Crystal & System & Functional & Remark & Mean length of the stretching bonds [Å] \\
\hline
hydroxylated α-cristobalite SiO$_2$(101) (single silanols, 4.9 OH/nm²) & band of the O-H stretch of OH bonded to Al and Si (mixed with the O-H stretch of weakly hydrogen-bonded OH bonded to Si; one mode per cell) at the reacting site after the step O-SiMe3* + Al2Me6 → O-Al2Me5* + SiMe4 (earlier: SiMe3(NMe2) binds at O-H and loses NMe2 as HNMe2), 1.6 nm² cell & DFT (PBEsol) & the product may have lower forms & 0.978 \\